DFT results

When CePd2Sn2 [P4/nmm] is calculated with r2SCAN meta-GGA, the formation energy is -0.8 eV atom⁻¹.
When Na2Ga2O(BO3)2 [Ama2] is calculated with HSE06 hybrid DFT, the formation energy is -2.2 eV atom⁻¹.
We ran r²SCAN+rVV10 on AgBi$_{2}$O$_{2}$Cl$_{3}$ [P4/nmm] and found that its formation energy is -1.3 eV atom⁻¹.
When Tl2HgSnTe4 [I-42m] is calculated with HSE06 hybrid DFT, the formation energy is -0.3 eV atom⁻¹.
When Li$_{2}$RuO$_{3}$ [C2/m] is calculated with r2SCAN meta-GGA, the formation energy is -1.7 eV atom⁻¹.
We ran r2SCAN meta-GGA on Ba$_{3}$Nb$_{4}$O$_{12}$ [P4mm] and found that its formation energy is -3.1 eV atom⁻¹.
We ran r²SCAN+U on MnFe$_{2}$TcO$_{6}$ [Pc] and found that its formation energy is -1.8 eV atom⁻¹.
We ran r²SCAN+D4 on NH4PBr4 [C2/m] and found that its formation energy is -0.5 eV atom⁻¹.
We ran r²SCAN+rVV10 on Si$_{2}$B$_{11}$O$_{10}$S$_{7}$ [P-1] and found that its formation energy is -1.7 eV atom⁻¹.
When NO3Cl [P21] is calculated with r²SCAN+D4, the formation energy is -0.1 eV atom⁻¹.
We ran r²SCAN+rVV10 on CaAuBi [F-43m] and found that its formation energy is -0.8 eV atom⁻¹.
We ran GGA-PBE on Ca$_{3}$SiO [Pnma] and found that its formation energy is -1.5 eV atom⁻¹.
When NaRhH4 [Cmcm] is calculated with r2SCAN meta-GGA, the formation energy is -0.2 eV atom⁻¹.
When LiBiO2 [P4mm] is calculated with rev-vdW-DF2, the formation energy is -1.5 eV atom⁻¹.
We ran HSE06 hybrid DFT on KTaS$_{3}$ [Cc] and found that its formation energy is -1.2 eV atom⁻¹.
When CsNaMn2P2 [P4mm] is calculated with r²SCAN+rVV10, the formation energy is -0.7 eV atom⁻¹.
We ran r2SCAN meta-GGA on cubic double perovskite Ba$_{2}$YTaO$_{6}$ and found that its formation energy is -3.5 eV atom⁻¹.
We ran r2SCAN meta-GGA on Cs$_{7}$PdP$_{2}$ [Cmcm] and found that its formation energy is -0.3 eV atom⁻¹.
We ran r2SCAN meta-GGA on UNpWB$_{6}$ [Pbam] and found that its formation energy is -0.6 eV atom⁻¹.
We ran r2SCAN meta-GGA on MgBeO2 [P3121] and found that its formation energy is -2.8 eV atom⁻¹.
We ran r2SCAN meta-GGA on TlPbLaSe$_{6}$ [I422] and found that its formation energy is -0.9 eV atom⁻¹.
We ran GGA-PBE on diamond-cubic Ge and found that its formation energy is 0.0 eV atom⁻¹.
We ran r2SCAN meta-GGA on EuZr$_{4}$S$_{5}$ [P-6m2] and found that its formation energy is -1.9 eV atom⁻¹.
We ran r²SCAN+rVV10 on Be$_{3}$As$_{2}$ [P6$_{3}$/mmc] and found that its formation energy is -0.1 eV atom⁻¹.
We ran GGA-PBE on KH$_{4}$F$_{5}$ [I4$_{1}$/a] and found that its formation energy is -1.9 eV atom⁻¹.
When CsAuOF$_{2}$ [P2$_{1}$/m] is calculated with HSE06 hybrid DFT, the formation energy is -1.4 eV atom⁻¹.
We ran r²SCAN+rVV10 on BaIn$_{2}$P$_{2}$ [P2$_{1}$/m] and found that its formation energy is -0.8 eV atom⁻¹.
We ran r²SCAN+rVV10 on K$_{2}$LiAs$_{3}$Te$_{3}$O$_{18}$ [P3] and found that its formation energy is -1.4 eV atom⁻¹.
We ran r2SCAN meta-GGA on VAs [P6$_{3}$/mmc] and found that its formation energy is -0.7 eV atom⁻¹.
When SrAg$_{2}$O$_{4}$ [Cmmm] is calculated with r2SCAN meta-GGA, the formation energy is -1.0 eV atom⁻¹.
We ran GGA-PBE on Sc$_{3}$Bi [Pm-3m] and found that its formation energy is -0.3 eV atom⁻¹.
When Ti$_{3}$Mo$_{2}$C$_{5}$ [R-3m] is calculated with GGA-PBE, the formation energy is -0.5 eV atom⁻¹.